Simulation summary

compound; space group; system; theory; remark; result
rock-salt PbSe; Fm3̄m; Mgᵢ; a hydrogen-like model (on r²SCAN+rVV10's band mass); a hydrogen-like estimate; "donor energy level below the bottom of the conduction band 0.00 eV; min(E_T − E_V, E_C − E_T) for the deepest defect level 0.00 eV"
MgF2; Pa-3; N on F's site; r²SCAN, against HSE06's band edges; -; "donor energy level below the bottom of the conduction band 5.27 eV; acceptor CTL w.r.t. VBM 4.80 eV; min(E_T − E_V, E_C − E_T) for the deepest defect level 4.59 eV; defect luminescence band maximum 2.81 eV; classical energy barrier to non-radiative capture at the defect 0.99 eV"
Bi₂Sr₄O; I4mm; Cdᵢ; r²SCAN+rVV10, against HSE06's band edges; -; "donor energy level below the bottom of the conduction band 0.46 eV; min(E_T − E_V, E_C − E_T) for the deepest defect level 0.50 eV"
Ca3Ta2O8; I41/a; interstitial Cu; r²SCAN, against HSE06's band edges; -; "donor energy level below the bottom of the conduction band 1.07 eV; acceptor CTL w.r.t. VBM 4.76 eV; min(E_T − E_V, E_C − E_T) for the deepest defect level 1.85 eV"
CaC2-type BaO₂; -; P_O; r²SCAN, against HSE06's band edges; -; "donor energy level below the bottom of the conduction band 2.13 eV; acceptor CTL w.r.t. VBM 3.08 eV; min(E_T − E_V, E_C − E_T) for the deepest defect level 1.69 eV; defect luminescence band maximum 2.24 eV; classical energy barrier to non-radiative capture at the defect 1.49 eV"
monoclinic NbInO₄; -; Cuᵢ; r²SCAN, against HSE06's band edges; -; "donor energy level below the bottom of the conduction band 0.57 eV; min(E_T − E_V, E_C − E_T) for the deepest defect level 2.19 eV"
Ti₂MgCaO₆; R3; Clᵢ; r²SCAN, against HSE06's band edges; -; "donor energy level below the bottom of the conduction band 2.69 eV; min(E_T − E_V, E_C − E_T) for the deepest defect level 2.58 eV; acceptor CTL w.r.t. VBM 2.58 eV"
Ag₃SbS₄; Pmn2₁; Pd_Ag; r²SCAN, against HSE06's band edges; -; "donor energy level below the bottom of the conduction band 0.77 eV; min(E_T − E_V, E_C − E_T) for the deepest defect level 0.42 eV; acceptor CTL w.r.t. VBM 0.96 eV; classical energy barrier to non-radiative capture at the defect 0.94 eV; peak position of the acceptor luminescence band 0.66 eV"
Ba₂Si₅N₈; Pmn2₁; Beᵢ; r²SCAN, against HSE06's band edges; -; "donor energy level below the bottom of the conduction band 1.19 eV; min(E_T − E_V, E_C − E_T) for the deepest defect level 1.19 eV"
C6O2F4; P21/c; Cr on C's site; r²SCAN+rVV10, against HSE06's band edges; -; "donor energy level below the bottom of the conduction band 1.79 eV; acceptor CTL w.r.t. VBM 2.49 eV; min(E_T − E_V, E_C − E_T) for the deepest defect level 0.95 eV"
SiSeS; P2₁/c; Mn_Si; r²SCAN+rVV10, against HSE06's band edges; -; "donor energy level below the bottom of the conduction band 3.27 eV; acceptor CTL w.r.t. VBM 1.50 eV; min(E_T − E_V, E_C − E_T) for the deepest defect level 1.50 eV"
Be₂MgS₃; Cc; P_S; r²SCAN, against HSE06's band edges; -; "donor energy level below the bottom of the conduction band 2.83 eV; acceptor CTL w.r.t. VBM 1.80 eV; min(E_T − E_V, E_C − E_T) for the deepest defect level 1.80 eV"
X2-Y₂SiO₅; C2/c; Agᵢ; r²SCAN, against HSE06's band edges; -; "donor energy level below the bottom of the conduction band 1.84 eV; min(E_T − E_V, E_C − E_T) for the deepest defect level 1.84 eV; acceptor CTL w.r.t. VBM 4.67 eV"
Tm₂S₃; P2₁/m; P_S; r²SCAN, against HSE06's band edges; 4f levels left out; "donor energy level below the bottom of the conduction band 0.88 eV; min(E_T − E_V, E_C − E_T) for the deepest defect level 0.88 eV"
Mg₂SrO₃; Immm; Beᵢ; r²SCAN, against HSE06's band edges; -; "donor energy level below the bottom of the conduction band 0.27 eV; min(E_T − E_V, E_C − E_T) for the deepest defect level 0.61 eV"
Mo₄Lu₂O₁₅; P2₁/c; Pᵢ; r²SCAN, against HSE06's band edges; -; "donor energy level below the bottom of the conduction band 0.73 eV; acceptor CTL w.r.t. VBM 4.25 eV; min(E_T − E_V, E_C − E_T) for the deepest defect level 2.34 eV"
β-Si₃N₄; -; Fe_Si; r²SCAN, against HSE06's band edges; -; "donor energy level below the bottom of the conduction band 5.28 eV; acceptor CTL w.r.t. VBM 1.24 eV; min(E_T − E_V, E_C − E_T) for the deepest defect level 1.74 eV; defect luminescence band maximum 3.46 eV; classical energy barrier to non-radiative capture at the defect 5.31 eV"
GaGeO3; P-31m; Co on Ge's site; r²SCAN, against HSE06's band edges; -; "donor energy level below the bottom of the conduction band 2.77 eV; acceptor CTL w.r.t. VBM 1.85 eV; min(E_T − E_V, E_C − E_T) for the deepest defect level 1.85 eV; defect luminescence band maximum 1.27 eV; classical energy barrier to non-radiative capture at the defect 0.50 eV"
Ge₂SiSe₆; C2/c; Bi_Ge; r²SCAN+rVV10, against HSE06's band edges; -; "donor energy level below the bottom of the conduction band 1.59 eV; acceptor CTL w.r.t. VBM 0.74 eV; min(E_T − E_V, E_C − E_T) for the deepest defect level 0.74 eV"
monoclinic MoY₂O₆; -; Asᵢ; r²SCAN, against HSE06's band edges; -; "donor energy level below the bottom of the conduction band 0.94 eV; min(E_T − E_V, E_C − E_T) for the deepest defect level 1.49 eV"
layered perovskite Nb₂Ca₂O₇; P2₁; Mo_Nb; r²SCAN, against HSE06's band edges; -; "donor energy level below the bottom of the conduction band 1.00 eV; acceptor CTL w.r.t. VBM 4.13 eV; min(E_T − E_V, E_C − E_T) for the deepest defect level 1.00 eV; defect luminescence band maximum 2.71 eV; classical energy barrier to non-radiative capture at the defect 2.05 eV"
FeGeSi₃₀; P1; Fᵢ; r²SCAN, against HSE06's band edges; -; "donor energy level below the bottom of the conduction band 0.95 eV; acceptor CTL w.r.t. VBM 0.83 eV; min(E_T − E_V, E_C − E_T) for the deepest defect level 0.40 eV"
Hf₃GeO₈; I4̄2m; Feᵢ; r²SCAN, against HSE06's band edges; -; "donor energy level below the bottom of the conduction band 2.07 eV; acceptor CTL w.r.t. VBM 4.71 eV; min(E_T − E_V, E_C − E_T) for the deepest defect level 2.65 eV"
V₂O₅; C2/m; Sn_V; r²SCAN+rVV10, against HSE06's band edges; -; "donor energy level below the bottom of the conduction band 1.31 eV; acceptor CTL w.r.t. VBM 1.82 eV; min(E_T − E_V, E_C − E_T) for the deepest defect level 1.56 eV"
B₄C; Cm; Pd_B; r²SCAN, against HSE06's band edges; -; "donor energy level below the bottom of the conduction band 2.76 eV; acceptor CTL w.r.t. VBM 1.94 eV; min(E_T − E_V, E_C − E_T) for the deepest defect level 1.86 eV"
BaSiO3; R-3m; N on O's site; r²SCAN, against HSE06's band edges; -; "donor energy level below the bottom of the conduction band 4.20 eV; depth of the deepest energy level introduced by nitrogen 1.77 eV; acceptor CTL w.r.t. VBM 1.77 eV"
beta-V₂Zn₂O₇; C2/m; Ti_V; r²SCAN, against HSE06's band edges; -; "donor energy level below the bottom of the conduction band 2.53 eV; acceptor CTL w.r.t. VBM 1.05 eV; min(E_T − E_V, E_C − E_T) for the deepest defect level 1.05 eV; defect luminescence band maximum 1.89 eV; classical energy barrier to non-radiative capture at the defect 0.82 eV"
BeCN₂; I4̄m2; Asᵢ; r²SCAN, against HSE06's band edges; -; "donor energy level below the bottom of the conduction band 2.83 eV; acceptor CTL w.r.t. VBM 2.18 eV; min(E_T − E_V, E_C − E_T) for the deepest defect level 2.18 eV"
HgCu₂SiTeS₃; Cm; Hᵢ; r²SCAN, against HSE06's band edges; -; "donor energy level below the bottom of the conduction band 0.37 eV; min(E_T − E_V, E_C − E_T) for the deepest defect level 0.37 eV; acceptor CTL w.r.t. VBM 0.84 eV; defect formation energy of interstitial hydrogen in the +1 charge state for E_F at the top of the valence band 0.80 eV"
CdHg₂MgSe₄; I4̄2m; Nᵢ; r²SCAN+rVV10, against HSE06's band edges; -; "donor energy level below the bottom of the conduction band 0.31 eV; min(E_T − E_V, E_C − E_T) for the deepest defect level 0.31 eV"
Bi₄As₂S₃; P3̄m1; Cᵢ; a hydrogen-like model (on r²SCAN+rVV10's band mass); a hydrogen-like estimate; "donor energy level below the bottom of the conduction band 0.00 eV; min(E_T − E_V, E_C − E_T) for the deepest defect level 0.02 eV"
Sr₂BaO₃; P3̄m1; Alᵢ; a hydrogen-like model (on r²SCAN's band mass); a hydrogen-like estimate; "donor energy level below the bottom of the conduction band 0.01 eV; min(E_T − E_V, E_C − E_T) for the deepest defect level 0.11 eV"